DFT (PBEsol) gives Hf0.5Zr0.5O2 in the tetragonal P42/nmc phase with 6.25% lanthanum and 6.25% tantalum substitution on the cation sublattice (0 GPa, Hf14Zr14La2Ta2O64 quasirandom supercell, single configuration) (remark: not checked against measurements) a theoretical electronic band gap (counting any defect levels) of 3.80 eV.
ωB97M-V without VV10//ωB97X-D3(BJ) predicts that gaseous Ir(C5Me5)(CO)2 (name: dicarbonyl(pentamethylcyclopentadienyl)iridium) has a dipole moment μ of 4.70 D.